Simulation summary

Ca$_{3}$Ni$_{2}$Ga$_{3}$ (#2), neutral Ca-site vacancy (14-fold site), 32-atom cell, from the pure elements | LDA (remark: doubtful: it includes the strain energy of another functional's geometry) | energy of formation: 2.70 eV
In$_{5}$Ga$_{2}$AsSb$_{6}$ (#1), neutral antisite In on the Ga sublattice (next to 2 As and 2 Sb), 28-atom cell, from the pure elements | MACE-MPA-0+D3(BJ) (machine-learned potential) | energy of formation: 0.01 eV
La2Pd2Au3 (C2/m), neutral Pd-on-Au antisite (12-fold site), 28-atom cell, from the pure elements | r²SCAN | energy of formation: 0.10 eV
InGaB2N4 (I-42m), neutral N vacancy, 32-atom cell, from the pure elements | OFR2 (remark: doubtful: it includes the strain energy of another functional's geometry) | energy of formation: 2.13 eV
TiIrGe (#62), neutral C in an interstitial position, 24-atom cell, from the pure elements | r2SCAN+SOC (remark: doubtful: it includes the strain energy of another functional's geometry) | energy of formation: 1.63 eV
LaRh$_{2}$CoB (#123), neutral antisite Co on the La sublattice, 30-atom cell, from the pure elements | r²SCAN (remark: doubtful: it includes the strain energy of another functional's geometry) | energy of formation: 2.86 eV
CaCu$_{4}$In$_{8}$ (#12), neutral In-site vacancy (site 4 of 4), 26-atom cell, from the pure elements | r²SCAN | energy of formation: -0.11 eV
TaRu$_{5}$ (#15), neutral antisite Ta on the Ru sublattice (next to 10 Ru and 2 Ta), 36-atom cell, Ru-rich | PET-MAD-S 1.6 (machine-learned potential) | energy of formation: -0.11 eV
TaW$_{3}$Se$_{6}$Te$_{2}$ (#187), neutral Te-site vacancy, 36-atom cell, from the pure elements | r2SCAN+rVV10 | energy of formation: 2.44 eV
ordered Ba$_{0.25}$Ca$_{0.75}$Pd$_{2}$ (#156), neutral N in an interstitial position, 36-atom cell, from the pure elements | HSE06 (remark: doubtful: it includes the strain energy of another functional's geometry) | energy of formation: 1.05 eV
Mo15Co (Pm-3m), neutral Mo vacancy (site 1 of 4), 32-atom cell, Mo-rich | PET-OMat-S (machine-learned potential) | energy of formation: 2.60 eV
LaZnAl (#12), neutral C in an interstitial position, 24-atom cell, from the pure elements | PET-OMAD-S (machine-learned potential) | energy of formation: 0.67 eV
Ca$_{2}$AlNbO$_{6}$ (#14), neutral O-site vacancy (site 1 of 3), 40-atom cell, from the pure elements | r2SCAN+rVV10 (remark: doubtful: it includes the strain energy of another functional's geometry) | energy of formation: 7.07 eV
HfPdGe (P63mc), neutral Ge-on-Pd antisite, 36-atom cell, from the pure elements | r2SCAN+SOC (remark: doubtful: it includes the strain energy of another functional's geometry) | energy of formation: 2.63 eV
ordered Sn$_{0.2}$Ge$_{0.8}$S$_{0.8}$Se$_{0.2}$ (#8), neutral Ge-site vacancy (site 1 of 4), 30-atom cell, from the pure elements | LDA (remark: doubtful: it includes the strain energy of another functional's geometry) | energy of formation: 0.51 eV
Sr$_{2}$IrCu$_{3}$Ga$_{4}$ (#115), neutral Cu-site vacancy (4-fold site), 30-atom cell, from the pure elements | HSE06 (remark: doubtful: it includes the strain energy of another functional's geometry) | energy of formation: 0.44 eV
MgAgSn (#139), neutral Sn-site vacancy, 30-atom cell, from the pure elements | r2SCAN+SOC (remark: doubtful: it includes the strain energy of another functional's geometry) | energy of formation: 0.54 eV
HgZn$_{6}$Te$_{7}$ (#1), neutral Te-site vacancy (site 5 of 7), 28-atom cell, from the pure elements | r²SCAN | energy of formation: 3.34 eV
spinel MgIn$_{2}$Se$_{4}$, neutral Mg self-interstitial, 28-atom cell, from the pure elements | LDA (remark: doubtful: it includes the strain energy of another functional's geometry) | energy of formation: -0.26 eV
Al6NAsSb4 (C2), neutral N interstitial, 36-atom cell, from the pure elements | r²SCAN (remark: doubtful) | energy of formation: -0.64 eV
HfZrTiPd$_{4}$As$_{4}$ (#1), neutral As-site vacancy (next to 4 Pd, 2 Ti and 2 Zr), 33-atom cell, from the pure elements | WC (remark: doubtful: it includes the strain energy of another functional's geometry) | energy of formation: 3.19 eV
ordered Mg$_{0.5}$Cd$_{0.5}$Se$_{0.75}$Te$_{0.25}$ (#8), neutral Se-site vacancy (next to 1 Cd and 3 Mg), 32-atom cell, from the pure elements | r2SCAN+SOC (remark: doubtful: it includes the strain energy of another functional's geometry) | energy of formation: 4.00 eV
Cd2Hg2SSe3 (P3m1), neutral S vacancy, 32-atom cell, from the pure elements | HSE06 (remark: doubtful: it includes the strain energy of another functional's geometry) | energy of formation: 1.67 eV
ordered HfS$_{0.25}$Se$_{0.25}$Te$_{1.5}$ (#6), neutral O in an interstitial position, 24-atom cell, from the pure elements | r2SCAN+D3(BJ) (remark: doubtful) | energy of formation: -4.10 eV